Calculated properties

PET-OMat-S (machine-learned potential) run on trigonal WMo2 intermetallic (space group P-3m1, #164), biaxially strained by +1.2% in the (0001) plane finished: wavenumber of the lowest-lying optical phonon at the Brillouin zone centre (negative if imaginary) = 167.7 cm^-1
DFT-r2SCAN run on hexagonal ordered In0.5Ga0.5S (space group P-6m2, #187) finished: effective mass of electrons = 0.18 m_0